First-principles data

## Hf(N(CH3)2)(NH3)Cp adsorbed on Hf/N-terminated HfN(100)
rev-vdW-DF2 results
maximum Hf-C bond length within the adsorbate: 2.60 Å
max. C-C bond length (adsorbate): 1.52 Å